Crystal & Space group & System & Functional & Remark & Result \\
\hline
Al & #225 & freestanding 5.07-nm-thick (111)-oriented thin film, 22 monolayers & r²SCAN & not checked against measurements & energy per atom relative to the bulk crystal at 0 K 0.036 eV per atom; excess energy per unit nominal surface area at 0 K 0.92 J/m^2 \\
NF$_2$ adsorbed on silanol-terminated α-cristobalite SiO$_2$(101), 4.9 single (non-geminal) silanols per nm² & - & adsorbed as the whole molecule, 0.61 per square nanometre & HSE06-D3//r²SCAN+rVV10 & the same calculation in r2SCAN+rVV10 missed its lab check; at best metastable, as a reacted form is lower in r2SCAN+rVV10 & adsorption energy (negative if bound) -0.12 eV \\
H-terminated Si(100)-(2×1) with one H per dimer atom & - & reaction Si-H* + AlEt3 → Si-AlEt2* + C2H6 (ligand exchange on a hydrogen-ended surface), 1.18 nm² surface cell & HSE06-D3(BJ)//r²SCAN+rVV10 & not checked against measurements & binding energy before reaction (negative if bound) -0.84 eV; reaction energy ΔE, separated reactants → separated products -1.11 eV; reaction energy from separated reactants to adsorbed products, before desorption -1.39 eV; energy of desorption of the gaseous product 0.28 eV \\
Mg$_2$Rh & #139 & after r2SCAN structural relaxation & r²SCAN with spin–orbit coupling + Boltzmann transport with a constant mean free path & not checked against measurements & orbital contribution to the transverse MR ratio (3-axis avg., B·λ = 100 T·nm) 0.46 %; orbital contribution to the transverse MR ratio (3-axis avg., B·λ = 1000 T·nm) 17 %; orbital Δρ$_∥$/ρ$_0$ averaged over three axes at Bℓ = 100 T·nm 0.18 %; orbital Δρ$_∥$/ρ$_0$ averaged over three axes at Bℓ = 1000 T·nm 8.9 % \\
wurtzite ZnO doped with 66.7% Mg on the cation sites & - & (0001) film, ε$_{xx}$ = ε$_{yy}$ = -3%, single SQS cell (Mg$_{32}$Zn$_{16}$O$_{48}$), lowest unconstrained switching pathway found, 48 f.u. switched & r²SCAN+rVV10 & - & volume per cation at the transition state 23.28 Å³; transition-state c/a ratio 1.705; calculated band gap (at the transition state) 2.87 eV \\
the gas-phase dissociation CrOBr → CrO + Br & - & - & ωB97M-V//ωB97X-D3(BJ) & not checked against measurements & bond dissociation energy at 0 K 3.65 eV \\
CaCdPb & P-62m & r2SCAN structure & LAK + Boltzmann transport with a constant mean free path & the same calculation in r2SCAN missed its lab check & n$_H$(295 K) from the magnitude of the mean Hall coefficient 0.243 ×10²² cm⁻³; Hall mobility per nm of mean free path at 295 K 3.49 cm²/Vs \\
N substituting for one Ir atom at a depth of 0.3 Å in Al/Ir-terminated IrAl(110) & - & N moves off-site on relaxation & rev-vdW-DF2 & this method missed its lab check on pure metals & substitution energy E$_{sub}$ with NH$_3$ gas minus 3/2 H$_2$ as the N reservoir and solid Ir as the Ir reservoir 2.79 eV; segregation energy E$_{seg}$ with respect to the same type of site at a depth of 4.4 Å (negative if this site is favoured) -0.84 eV \\
reaction ScCpCl* → ScCl* + (Cp)* on Al/Sc-terminated Al3Sc(111) & - & - & optB88-vdW//rev-vdW-DF2 & the same calculation in rev-vdW-DF2 missed its lab check; DFT didn't follow the whole path & activation energy from the adsorbed reactant 1.67 eV \\
Ce-doped o-ZrO$_2$ (Pca2₁) at 12.5% of the cation sites, with the dopants layered in successive adjacent cation planes perpendicular to b & - & stress-free conditions, Zr$_{28}$Ce$_4$O$_{64}$ computational cell, concerted polarization reversal of the whole cell via the tetragonal state & LDA & the same calculation in r2SCAN+rVV10 missed its lab check; real films switch at far lower fields & intrinsic coercive field for forward switching, from the steepest slope of the energy path 7.6 MV/cm; intrinsic coercive field from max. dE/dP along the path, backward switching 7.6 MV/cm \\
formation of CH$_3$CH(CH$_3$)O* and H* from CH$_3$CH(CH$_3$)OH* on the Ru(0001) slab with EtCp preadsorbed at a surface density of 1.9 nm⁻² & - & surface cell area 1.59 nm² & rev-vdW-DF2 & this method missed its lab check on clean surfaces' barriers & activation energy from the adsorbed reactant 0.49 eV \\
vitreous Si$_2$N$_2$O & - & reaction Si-O + HCl → Si-Cl + H-O of one molecule with one Si-O bond, attack at the Si of one SiO1N3 unit, 1.64 Å bond taken as typical, leaving O shared by 2 Si with a bridging angle of 126° & PBE0-D3(BJ) on r²SCAN+rVV10 geometries & the same calculation in r2SCAN+rVV10 missed its lab check on reaction energies; a learned potential made the glass; other bonds change too & Δ$_r$E relative to the infinitely separated molecule and glass, negative if exoergic 1.04 eV \\
SiO2 on 4H-SiC(1-100) & - & C atom (bonded to 3 Si at 1.78 to 1.81 Å; 1.9 Å from the defect's centre; 1.2 Å into the 4H-SiC from the interface) at interstitial H (charge -1; 0.6 Å into the amorphous SiO2 from the interface) in a stack & HSE06 & one small model of the interface; the H stays a proton, with its electrons on the stack's own atoms & IAO-derived net atomic charge q(C) in the ground state -1.21 e \\
the gas-phase dissociative electron attachment e⁻ + TiMeF2 → TiMeF⁻ + F & - & - & PBE0-D3(BJ)//ωB97X-D3(BJ) & not checked against measurements & reaction threshold energy from thermochemistry at 0 K 5.68 eV \\
reaction Ir(EtCp)(chd)* + O* → Ir(EtCp)* + cyclo[CH(O)CHCH2CH2CHCH]* on Ir(211) & - & chd: 1,3-cyclohexadiene & harmonic transition-state theory on r²SCAN+rVV10//rev-vdW-DF2 & the same calculation in rev-vdW-DF2 missed its lab check on barriers; the path may rise further; the barrier may be too low, as DFT didn't follow the whole path; a much lower path may exist; only an estimate, as no saddle converged & log10 of the forward rate coefficient in s⁻¹ per surface site at 200 °C, for unit coverages of the reactants -15.9; log10 of the forward rate coefficient in s⁻¹ per surface site at 300 °C, for unit coverages of the reactants -10.7; log10 of the forward rate coefficient in s⁻¹ per surface site at 400 °C, for unit coverages of the reactants -6.9; log10 of the reverse reaction rate per site in s⁻¹ at unit coverages and 300 °C -9.6 \\
a-InGaZnO (In:Ga:Zn = 2:1:1) & - & In atom (bonded to 6 O and 1 H; to 6 O without the defect; 2.32 Å from the defect) at interstitial H (charge -1; as H on metal; nearest metals Ga at 1.5 Å, In at 2.3 Å, In at 2.9 Å, In at 3.1 Å and In at 3.3 Å) & LAK on r²SCAN geometries & such values missed their lab check, which had only other elements; a learned potential made the glass; usually not the lowest form at this charge; includes a lasting rearrangement of the glass & QCC C_Q for In-115 168 MHz \\